Computed values

crystal & system & theory & net moment [μB per atom] \\
\hline
TiNbO$_4$ & (100)-oriented film, ~10 Å thick ({110} of the parent tetragonal lattice), outermost O replaced by S & revPBE+U & 0.12 \\